Simulation summary

According to r²SCAN+D4, TaMoTe4 in Pmn21 has a formation energy per atom of -0.4 eV/atom.

At the DFT-r2SCAN level, Ag3AsSe4 in Pmn21 shows a formation energy per atom of -0.1 eV/atom.

At the r²SCAN+rVV10 level, Al2Si9C9O4 in P3m1 shows a formation energy per atom of -1.0 eV/atom.

According to DFT-r2SCAN, Ca₃(AsO₄)₂ in No. 15 has a formation energy per atom of -2.5 eV/atom. Experimentally, Ca3(AsO4)2 (R3c) has a formation enthalpy of -3298.7 kJ/mol (single crystal, 298 K).

At the DFT-r2SCAN level, Ga₅V₄O₁₆(PO₄)·H₂O in No. 1 shows a formation energy per atom of -2.2 eV/atom.

At the DFT-r2SCAN level, LiY₂CuSe₄ in No. 14 shows a formation energy per atom of -1.7 eV/atom.

According to r²SCAN+rVV10, Al₂SbAs in No. 25 (no spin) has a formation energy per atom of -0.4 eV/atom.

At the DFT-r2SCAN level, YSc₂Co₁₂Ga₃ in No. 191 shows a formation energy per atom of -0.2 eV/atom.

At the DFT-r2SCAN level, Bi₂Hf₄₆O₉₄(O₂) in No. 44 shows a formation energy per atom of -3.6 eV/atom.

According to DFT-r2SCAN, ScNiAs in No. 189 has a formation energy per atom of -1.1 eV/atom.

At the r²SCAN+D4 level, BiTaSeS2 in Pma2 shows a formation energy per atom of -0.9 eV/atom.

At the DFT-r2SCAN level, Ag₃SiO₄ in No. 161 shows a formation energy per atom of -1.2 eV/atom.

According to DFT-r2SCAN, LiAsTeO₆ in No. 102 has a formation energy per atom of -1.3 eV/atom.

At the DFT-r2SCAN level, GeW₂Si₃O₁₄ in No. 3 shows a formation energy per atom of -2.5 eV/atom.

According to DFT-PBEsol, B₃AsO₆ in No. 19 has a formation energy per atom of -2.1 eV/atom.

At the r²SCAN+rVV10 level, Cm₃TaO₇ in No. 63 shows a formation energy per atom of -3.5 eV/atom.

At the DFT-r2SCAN level, Sc₂Ti₂O₇ in No. 12 shows a formation energy per atom of -3.6 eV/atom.

At the DFT-r2SCAN level, NbV₂S₄ in No. 11 shows a formation energy per atom of -1.3 eV/atom.

According to r²SCAN+U+rVV10, PdV₂O₆ in No. 15 has a formation energy per atom of -1.9 eV/atom.

According to r²SCAN+U+rVV10, CaPbBi2Mn4Al2O16 in P1 has a formation energy per atom of -2.2 eV/atom.

At the r²SCANh level, Cs₈PdSn₇I₈O₄₈ in No. 149 shows a formation energy per atom of -1.1 eV/atom.

According to DFT-r2SCAN, Nd₅NSe₄ in No. 2 has a formation energy per atom of -2.0 eV/atom.

At the r²SCAN+rVV10 level, RuP₂O₆ in No. 15 shows a formation energy per atom of -1.9 eV/atom.

At the DFT-r2SCAN level, Ba₁₃Bi₁₁O₃₆ in No. 2 shows a formation energy per atom of -2.0 eV/atom.